DFT results

Crystal  Theory  Result
C(0001) [P63/mmc]/La2O3(0001) [P-3m1] stack  r²SCAN+rVV10  shortest nearest-neighbor distance across the interface 3.15 angstrom; interface dipole potential step ΔV -0.36 eV
Ba3SnO(110) [Pm-3m]/MgSc2S4(110) [Fd-3m] stack  r²SCAN+rVV10  shortest nearest-neighbor distance across the interface 1.91 angstrom; interface dipole potential step ΔV -2.37 eV
ScPt3(111) [Pm-3m]/SrCaSi(001) [Pnma] stack  r²SCAN+rVV10  shortest nearest-neighbor distance across the interface 2.37 angstrom; interface dipole potential step ΔV 2.68 eV
Co2MnSi(111) [Fm-3m]/CaF2(111) [Fm-3m] stack  r²SCAN+rVV10  shortest nearest-neighbor distance across the interface 2.06 angstrom; interface dipole potential step ΔV 1.15 eV
Co2Si(001) [Pnma]/Cs2HgO2(110) [I4/mmm] stack  r²SCAN+rVV10  shortest nearest-neighbor distance across the interface 1.65 angstrom; interface dipole potential step ΔV 3.10 eV
TiSi(210) [Pnma]/SrP(10-10) [P-62m] stack  r²SCAN+rVV10  shortest nearest-neighbor distance across the interface 2.28 angstrom; interface dipole potential step ΔV 2.12 eV
Fddd TiSi2(001) on Fm-3m Cs2PbCl6(111)  r²SCAN+rVV10  shortest nearest-neighbor distance across the interface 2.32 angstrom; interface dipole potential step ΔV -1.43 eV
PdTe2(0001) [P-3m1]/NiBr2(0001) [R-3m] stack  r²SCAN+rVV10  shortest nearest-neighbor distance across the interface 3.63 angstrom; interface dipole potential step ΔV -0.13 eV
Hf(0001) [P63/mmc]/SiGe(110) [F-43m] stack  r²SCAN+rVV10  shortest nearest-neighbor distance across the interface 2.54 angstrom; interface dipole potential step ΔV -0.14 eV
La(110) [Fm-3m]/Sr2PdO3(001) [Immm] stack  r²SCAN+rVV10  shortest nearest-neighbor distance across the interface 2.23 angstrom; interface dipole potential step ΔV 0.69 eV
LaSn3(110) [Pm-3m]/CuPN2(110) [I-42d] stack  r²SCAN+rVV10  shortest nearest-neighbor distance across the interface 2.15 angstrom; interface dipole potential step ΔV -1.96 eV
RuO2(101) [P42/mnm]/MoSe2(0001) [P63/mmc] stack  r²SCAN+rVV10  shortest nearest-neighbor distance across the interface 2.88 angstrom; interface dipole potential step ΔV 0.26 eV
P63/mmc NbSe2(0001) on I41/a HfGeO4(112)  r²SCAN+rVV10  shortest nearest-neighbor distance across the interface 2.88 angstrom; interface dipole potential step ΔV -0.70 eV
TaSi2(10-10) [P6422]/TbVO4(100) [I41/amd] stack  r²SCAN+rVV10  shortest nearest-neighbor distance across the interface 1.96 angstrom; interface dipole potential step ΔV -0.81 eV
CrB4(101) [Pnnm]/Ge(100) [Fd-3m] stack  r²SCAN+rVV10  shortest nearest-neighbor distance across the interface 2.32 angstrom; interface dipole potential step ΔV 0.51 eV
MoP(10-10) [P-6m2]/TlBiTe2(10-14) [R-3m] stack  r²SCAN+rVV10  shortest nearest-neighbor distance across the interface 2.61 angstrom; interface dipole potential step ΔV 1.01 eV
Fd-3m LaRu2(100) on Fm-3m BaTe(100)  r²SCAN+rVV10  shortest nearest-neighbor distance across the interface 2.68 angstrom; interface dipole potential step ΔV 0.95 eV
ThSe(100) [Fm-3m]/SrTiO3(100) [Pm-3m] stack  r²SCAN+rVV10  shortest nearest-neighbor distance across the interface 2.24 angstrom; interface dipole potential step ΔV -1.39 eV
Rh(111) [Fm-3m]/CaAgP(10-10) [P-62m] stack  r²SCAN+rVV10  shortest nearest-neighbor distance across the interface 2.24 angstrom; interface dipole potential step ΔV 1.67 eV
I-4 Ni3P(101) on Cmc21 Si2N2O(010)  r²SCAN+rVV10  shortest nearest-neighbor distance across the interface 1.85 angstrom; interface dipole potential step ΔV -0.65 eV
Fm-3m VH2(111) on P3121 AlPO4(0001)  r²SCAN+rVV10  shortest nearest-neighbor distance across the interface 1.96 angstrom; interface dipole potential step ΔV -1.27 eV
TiSi(001) [Pnma]/Cu2CdGeS4(010) [Pmn21] stack  r²SCAN+rVV10  shortest nearest-neighbor distance across the interface 2.28 angstrom; interface dipole potential step ΔV -1.12 eV
F-43m InAs(110) on P41212 SiO2(100)  r²SCAN+rVV10  shortest nearest-neighbor distance across the interface 1.83 angstrom
NiSi2(111) [Fm-3m]/Bi2Ti4O11(20-1) [C2/c] stack  r²SCAN+rVV10  shortest nearest-neighbor distance across the interface 1.67 angstrom; interface dipole potential step ΔV 0.73 eV